When Cd2ZnHg3S5Te [P1] is calculated with hybrid DFT (HSE06), the formation energy referenced to the P3 phases of Cd2Zn4S5Te and Cd2Hg4S5Te is -0.245 meV atom⁻¹.

When Cd2Hg2S5TeZn2 [P1, #1] is calculated with DFT-LDA (remark: doubtful: it includes the strain energy of another functional's geometry), the formation energy referenced to the P3 phases of Cd2Zn4S5Te and Cd2Hg4S5Te is 3.525 meV atom⁻¹.